Simulation summary

| Compound | Space group | Method | Result |
|---|---|---|---|
| C16H4N2S2F6 | P-1 | r²SCAN+rVV10 | electron density-of-states effective mass 8.3 mₑ; effective DOS Nc (T = 300 K) 6e+20 cm⁻³; energy offset of the second conduction band from the first 0.73 eV; hole effective mass mp* 9.7 mₑ; hole DOS effective mass 10 mₑ; effective density of states for holes at T = 300 K 8.2e+20 cm⁻³ |
| Nb3P | I-4 | DFT-r2SCAN | ⟨q_Bader⟩(Nb) 0.57 e; ⟨q_Bader⟩(P) -1.71 e |
| KBa2TcO6 | P21/c | DFT-r2SCAN | minimum Tc–O interatomic distance 1.88 Å; minimum K–O interatomic distance 2.56 Å; minimum Ba–O interatomic distance 2.64 Å |
| TaP2 (tantalum diphosphide) | C2/m | DFT-r2SCAN | ⟨q_Bader⟩(Ta) 1.57 e; ⟨q_Bader⟩(P) -0.79 e |